compound  space group  case  theory  calculated E_gap [eV]  experimental value
LaSc2Rh9  C2/m  -  TM  0.0  -
thallium hafnium selenide Tl2HfSe3  P21/m, no. 11  -  vdW-DF3-opt2  0.5  -
cobalt nickel boride CoNi2B  Cmcm, no. 63  (110) surface, 12.9-Å-thick slab  HSE06  0.0  -
Cs2KHSe2O8  C2/m  -  OFR2  3.9  -
intermetallic PtNiAuGa  P4mm, no. 99  -  HSE12s  0.0  -
(100) BiAgSTe surface  P4/nmm, no. 129  4.7-Å-thick slab  r²SCAN  0.8  -
(010) orthorhombic InAgSe2 surface  -  4.3-Å-thick slab  HSE06  2.5  bulk InAgSe2 (chalcopyrite, I-42d): band gap = 1.24 eV (300 K)
MgIn4Ga4  I4/mmm  (001) surface, 7.1 Å film  GAM  0.0  -
SrSc2In3  P4/mmm  -  GAM  0.0  -
(100) intermetallic BaMgAg surface  P4/nmm, no. 129  11.7-Å-thick slab  r²SCAN+SOC  0.0  -
intermetallic PtNi2  C2/m, no. 12  -  HSE06  0.0  -
intermetallic La2Pd3Zn6  P-62m, no. 189  -  PBEsol  0.0  -